GdY5 [Amm2], Sc substituting for Gd, 16.7% Sc by PBEsol => density of states within about 0.4 eV of the Fermi energy 1.718 states/eV per atom, near-E$_F$ spin polarization -6.37 %, net magnetic moment of the simulation cell (spin only) 39.3 μ_B, largest atomic spin magnetic moment 7.301 μ_B
MoReSn$_2$S$_8$ (molybdenum rhenium tin sulfide) [Pmm2, No. 25] by rev-vdW-DF2 => density of states within about 0.4 eV of the Fermi energy 0.331 states/eV per atom
infinite-layer CaCuO$_2$, neutral copper vacancy, 32-atom host supercell by PBE => density of states within about 0.4 eV of the Fermi energy 0.222 states/eV per atom
ordered Hf$_{0.25}$Zr$_{0.75}$N [P-3m1, No. 164], titanium atom occupying a zirconium lattice site (site 1 of 3), 16.7% Ti doping by SCAN => density of states within about 0.4 eV of the Fermi energy 0.264 states/eV per atom
B2 ScAl [Pm-3m, No. 221], gold atom occupying an aluminum lattice site, site fraction 1/16 by r²SCAN => density of states within about 0.4 eV of the Fermi energy 0.512 states/eV per atom
intermetallic Au$_5$Sn [R32, No. 155] by LAK => density of states within about 0.4 eV of the Fermi energy 0.272 states/eV per atom
TiSnSe4 [P-3m1] by revTPSS => density of states within about 0.4 eV of the Fermi energy 0.248 states/eV per atom
Ti$_3$CN$_2$ [P-3m1, No. 164], phosphorus atom occupying a nitrogen lattice site, 12.5% P doping by PBE => density of states within about 0.4 eV of the Fermi energy 0.385 states/eV per atom
Hf$_2$CSn MAX phase by TPSS (remark: doubtful) => density of states within about 0.4 eV of the Fermi energy 0.314 states/eV per atom
ReO$_3$ (rhenium(VI) oxide) [R-3m, No. 166] by PBE => density of states within about 0.4 eV of the Fermi energy 0.217 states/eV per atom
ordered Zr$_{0.6}$Ti$_{0.4}$C [C2/m, No. 12], neutral zirconium vacancy (site 1 of 2), 30-atom host supercell by PBE => density of states within about 0.4 eV of the Fermi energy 0.292 states/eV per atom
InGaNAs [P3m1, No. 156], neutral nitrogen vacancy, 36-atom host supercell by PBEsol => density of states within about 0.4 eV of the Fermi energy 0.245 states/eV per atom
Ti2ZrCN2 [I4mm], neutral Ti vacancy (next to 4 C and 2 N), 30-atom cell by PBEsol => density of states within about 0.4 eV of the Fermi energy 0.279 states/eV per atom
Ti$_8$C$_5$ (titanium carbide) [R-3m, No. 166], phosphorus atom occupying a carbon lattice site (site 2 of 3), site fraction 1/10 by PBEsol => density of states within about 0.4 eV of the Fermi energy 0.491 states/eV per atom
In$_4$PAs$_2$Sb [Cmmm, No. 65], neutral phosphorus on the indium site (next to 2 As, 2 P and 2 Sb), 32-atom host supercell by PBEsol => density of states within about 0.4 eV of the Fermi energy 0.451 states/eV per atom
TaNb$_3$V$_2$N$_6$ (tantalum niobium vanadium nitride) [P3m1, No. 156], tungsten atom occupying a niobium lattice site (site 2 of 3), 16.7% W doping by PBE => density of states within about 0.4 eV of the Fermi energy 0.223 states/eV per atom
rutile iridium(IV) oxide by LDA => density of states within about 0.4 eV of the Fermi energy 0.477 states/eV per atom
MnVO$_4$ (manganese vanadium oxide) [Cmmm, No. 65], tin atom occupying a manganese lattice site, site fraction 1/4 by LDA => density of states within about 0.4 eV of the Fermi energy 0.430 states/eV per atom, near-E$_F$ spin polarization -42.34 %, net magnetic moment of the simulation cell (spin only) 7.093 μ_B, largest atomic spin magnetic moment 2.212 μ_B
Mg2AgZn [Fm-3m], Cu substituting for Ag, 1 in 8 by PBEsol => density of states within about 0.4 eV of the Fermi energy 0.284 states/eV per atom
TaTiN2 [P-6] by PBEsol => density of states within about 0.4 eV of the Fermi energy 0.351 states/eV per atom
intermetallic NaAu$_2$ [Fd-3m, No. 227], gallium atom occupying a gold lattice site, site fraction 1/16 by PBE (remark: doubtful: the k-mesh, or the interpolation on it, may be too coarse) => density of states within about 0.4 eV of the Fermi energy 0.278 states/eV per atom
rock-salt hafnium(III) nitride by SCAN => density of states within about 0.4 eV of the Fermi energy 0.286 states/eV per atom
intermetallic RuNiAl$_2$ [Fm-3m, No. 225], gallium atom occupying an aluminum lattice site, site fraction 1/16 by r²SCAN => density of states within about 0.4 eV of the Fermi energy 0.342 states/eV per atom
intermetallic PdPtCd$_4$Mg$_2$ [Pmm2, No. 25] by PBEsol => density of states within about 0.4 eV of the Fermi energy 0.377 states/eV per atom
zinc-blende GaBi [F-43m], neutral Ga-on-Bi antisite, 32-atom cell by PBE+D3 (remark: doubtful) => density of states within about 0.4 eV of the Fermi energy 0.236 states/eV per atom
Al$_3$N$_2$As [Imm2, No. 44], neutral arsenic vacancy, 30-atom host supercell by r2SCAN+SOC => density of states within about 0.4 eV of the Fermi energy 0.100 states/eV per atom
Ru2Pt2NiAl5 [P4mm], neutral Al vacancy (next to 6 Al, 4 Pt and 4 Ru), 40-atom cell by r²SCAN => density of states within about 0.4 eV of the Fermi energy 0.450 states/eV per atom
orthorhombic nickel monogermanide(010) surface, 3.5 Å slab by PBEsol => density of states within about 0.4 eV of the Fermi energy 0.630 states/eV per atom
TiZrS$_2$Se$_2$ [P-3m1, No. 164], neutral titanium vacancy, 24-atom host supercell by PBE+D3(BJ) => density of states within about 0.4 eV of the Fermi energy 0.452 states/eV per atom
intermetallic Mn$_2$CoAuAl$_4$ [Pmmm, No. 47] by PBE => density of states within about 0.4 eV of the Fermi energy 0.537 states/eV per atom, near-E$_F$ spin polarization -26.00 %, largest atomic spin magnetic moment 2.343 μ_B
CdSnHg2Te2S2 [P4/mmm] by PBEsol => density of states within about 0.4 eV of the Fermi energy 0.276 states/eV per atom
InGaNSb [R3m, No. 160] by PBEsol => density of states within about 0.4 eV of the Fermi energy 0.236 states/eV per atom